compound  space group  theory  modulus of rigidity (G) [GPa]  modulus of elasticity [GPa]
Sr2ZnUO6  P21/c  r²SCAN  46  122
Na2PdSe2  Cmc21  r²SCAN  15  39
Fe2Sc2Te5  Cmc21  r²SCAN  28  72
Y2ZnS4  Pnma  r²SCAN  29  78
MgZn2As2  P-3m1  r²SCAN+rVV10  37  96
MoPt2  Immm  r²SCAN+rVV10  153  393
Gd3ScO6  R-3  r²SCAN  62  163
LaPtSn  P-62m  GGA-PBEsol  49  128
Cu13Al3  P4/mmm  r²SCAN  50  136
Pa2Co6C  Fm-3m  r²SCAN  54  150
GdCuS2  P21/c  r²SCAN  44  113
CaMg2Bi2  P-3m1  r²SCAN  26  64